## SbTeSe3 (space group P21/m)
r2SCAN+rVV10 results
interband imaginary permittivity ε″ at 0.5 eV: 32
interband imaginary permittivity ε″ at 0.75 eV: 13
interband imaginary permittivity ε″ at 1 eV: 25
interband imaginary permittivity ε″ at 1.25 eV: 25
interband imaginary permittivity ε″ at 1.5 eV: 19
interband imaginary permittivity ε″ at 2 eV: 9.0

## V2Co2Au (space group P4/mbm, #127)
DFT (r2SCAN) results
interband imaginary permittivity ε″ at 3 eV: 29
interband imaginary permittivity ε″ at 5 eV: 6.7

## TiVMoIr (space group F-43m, #216)
DFT (r2SCAN) results
interband imaginary permittivity ε″ at 3 eV: 26
interband imaginary permittivity ε″ at 5 eV: 15

## ScZrAg6 (space group C2/m, #12)
DFT (r2SCAN) results
interband imaginary permittivity ε″ at 0.5 eV: 82
interband imaginary permittivity ε″ at 0.75 eV: 52
interband imaginary permittivity ε″ at 1 eV: 30
interband imaginary permittivity ε″ at 1.25 eV: 18
interband imaginary permittivity ε″ at 1.5 eV: 15
interband imaginary permittivity ε″ at 2 eV: 11

## Ag2SbAsS4 (space group Imma, #74)
DFT (r2SCAN) results
interband imaginary permittivity ε″ at 3 eV: 32
interband imaginary permittivity ε″ at 5 eV: 4.7

## TiH2Se2 (space group C2/m, #12)
r2SCAN+rVV10 results
interband imaginary permittivity ε″ at 0.5 eV: 2.2
interband imaginary permittivity ε″ at 0.75 eV: 8.0
interband imaginary permittivity ε″ at 1 eV: 7.5
interband imaginary permittivity ε″ at 1.25 eV: 8.2
interband imaginary permittivity ε″ at 1.5 eV: 23
interband imaginary permittivity ε″ at 2 eV: 3.9

## Zr4Pt (space group I4/mmm, #139)
DFT (r2SCAN) results
interband imaginary permittivity ε″ at 3 eV: 14
interband imaginary permittivity ε″ at 5 eV: 13

## La2MgNi4As3 (space group P-4m2, #115)
DFT (r2SCAN) results
interband imaginary permittivity ε″ at 3 eV: 8.9
interband imaginary permittivity ε″ at 5 eV: 8.0